DFT results

PBEsol ΔSCF on r2SCAN+rVV10 geometries predicts that a surface Zr atom (bonded to 6 O, and to Cl of the adsorbate; 1.6 Å below the adsorbate-free surface's top heavy atom; one of 2 alike) beside reacted SiHCl3 (split into Cl2HSi (on O and Zr) and Cl (on Zr)) on hydroxylated monoclinic ZrO2(-111), with 4.5 bridging OH per nm² (coverage 0.75 per nm²) (remark: its lab check passed, but had no case like this; other products may be lower; less sure for a transition metal in a compound) has a XPS chemical shift of Zr 3d5/2 from the substrate component of 0.15 eV.